Simulation summary

[DFT (PBEsol)] Hf4SnC2Bi (P-6m2, #187) (remark: doubtful): near-Fermi-level density of states (DOS, window half-width ≈ 0.4 eV) = 0.382 states/eV per atom
[r2SCAN+SOC] ZrPtGe (P63mc): near-Fermi-level density of states (DOS, window half-width ≈ 0.4 eV) = 0.240 states/eV per atom
[r2SCAN+SOC] Rh2PtS4 (I41/amd, #141), substitutional arsenic impurity at the sulfur site, 1 out of 16: near-Fermi-level density of states (DOS, window half-width ≈ 0.4 eV) = 0.497 states/eV per atom
[vdW-DF] Bi4InSe7 (P-3m1, #164), neutral missing selenium atom (site 2 of 4), 36 atoms per supercell: near-Fermi-level density of states (DOS, window half-width ≈ 0.4 eV) = 0.184 states/eV per atom
[r2SCAN+D4] Ba2AgZn3In4 (P-4m2): near-Fermi-level density of states (DOS, window half-width ≈ 0.4 eV) = 0.496 states/eV per atom
[DFT (PBEsol)] GaIn6N2As5 (Cm, #8), substitutional tin impurity at the indium site (site 2 of 6), 1 out of 18 (remark: doubtful: it relaxed to a cell whose proportions differ from the given one's by over 8%): near-Fermi-level density of states (DOS, window half-width ≈ 0.4 eV) = 0.113 states/eV per atom
[rVV10] Sn7Pd5 (I4mm, #107), neutral oxygen interstitial, 36 atoms per supercell: near-Fermi-level density of states (DOS, window half-width ≈ 0.4 eV) = 0.365 states/eV per atom
[OFR2] Co4IrZr (F-43m, #216), substitutional rhodium impurity at the cobalt site, 1 out of 16: near-Fermi-level density of states (DOS, window half-width ≈ 0.4 eV) = 1.185 states/eV per atom, spin polarization near EF = -58.39 %, M_tot per cell = 24.45 Bohr magnetons, largest atomic spin magnetic moment = 1.581 Bohr magnetons
[DFT (PBEsol)] In3Au4Ba2Sb (C222, #21), substitutional gallium impurity at the indium site (5-fold site), 1 out of 9: near-Fermi-level density of states (DOS, window half-width ≈ 0.4 eV) = 0.519 states/eV per atom
[DFT (PBEsol)] corundum-type V2O3 (R-3c, #167), substitutional hydrogen impurity at the oxygen site, 16.7% H doping (remark: doubtful: it relaxed to a cell whose proportions differ from the given one's by over 8%): near-Fermi-level density of states (DOS, window half-width ≈ 0.4 eV) = 0.622 states/eV per atom, spin polarization near EF = -9.75 %, M_tot per cell = 0.841 Bohr magnetons, largest atomic spin magnetic moment = 0.996 Bohr magnetons
[DFT (PBEsol)] AuAg2GeSe4 (I-4), Cd substituting for Ag (site 2 of 2), 1 in 8: near-Fermi-level density of states (DOS, window half-width ≈ 0.4 eV) = 0.427 states/eV per atom
[HISS] 4Ha-TaSe2: near-Fermi-level density of states (DOS, window half-width ≈ 0.4 eV) = 0.539 states/eV per atom
[rMS-RPBEl] FrCrN2 (Fd-3m), Mo substituting for Cr, 1 in 8: near-Fermi-level density of states (DOS, window half-width ≈ 0.4 eV) = 0.405 states/eV per atom
[vdW-DF2] PdNi7GeSi7 (Pm): near-Fermi-level density of states (DOS, window half-width ≈ 0.4 eV) = 0.294 states/eV per atom
[DFT-LDA] Ni2AuZn (P4/mmm), neutral Au-on-Zn antisite, 32-atom cell: near-Fermi-level density of states (DOS, window half-width ≈ 0.4 eV) = 1.155 states/eV per atom, spin polarization near EF = -17.77 %, M_tot per cell = 2.858 Bohr magnetons, largest atomic spin magnetic moment = 0.184 Bohr magnetons
[rVV10] IrCoSi (P4/nmm): near-Fermi-level density of states (DOS, window half-width ≈ 0.4 eV) = 1.112 states/eV per atom
[r2SCAN meta-GGA] Bi4AgPd3Sr2 (P-4m2, #115), neutral palladium antisite on the bismuth site (site 3 of 3), 30 atoms per supercell: near-Fermi-level density of states (DOS, window half-width ≈ 0.4 eV) = 0.483 states/eV per atom
[MVS] SnNi7 (Fm-3m, #225): near-Fermi-level density of states (DOS, window half-width ≈ 0.4 eV) = 1.106 states/eV per atom, spin polarization near EF = -70.76 %, largest atomic spin magnetic moment = 0.845 Bohr magnetons
[r2SCAN+SOC] Ta3Ti3Ge4 (C2, #5), neutral missing titanium atom (site 1 of 2), 30 atoms per supercell: near-Fermi-level density of states (DOS, window half-width ≈ 0.4 eV) = 0.458 states/eV per atom
[HSE06 hybrid DFT] Zr3GeSi (C2/m, #12), neutral missing zirconium atom (next to 2 Ge and 2 Si), 30 atoms per supercell: near-Fermi-level density of states (DOS, window half-width ≈ 0.4 eV) = 0.546 states/eV per atom
[DFT (PBEsol)] InAu3Y3Mg2 (Cm, #8), substitutional gallium impurity at the gold site (next to 2 In, 4 Mg and 3 Y), 1 out of 9: near-Fermi-level density of states (DOS, window half-width ≈ 0.4 eV) = 0.596 states/eV per atom
[r2SCAN meta-GGA] CaIrSn (P31m), As substituting for Sn, 1 in 9: near-Fermi-level density of states (DOS, window half-width ≈ 0.4 eV) = 0.443 states/eV per atom
[HSE06 hybrid DFT] TiNbSi4 (C2/m): near-Fermi-level density of states (DOS, window half-width ≈ 0.4 eV) = 0.325 states/eV per atom
[DFT (PBEsol)] Fe (I4/mmm, #139): near-Fermi-level density of states (DOS, window half-width ≈ 0.4 eV) = 1.631 states/eV per atom, largest atomic spin magnetic moment = 0.000 Bohr magnetons [observed: Fe (γ (fcc), Fm-3m): ordered moment = 0.7 μB (for Fe, approximate, metastable γ-Fe at low temperature)]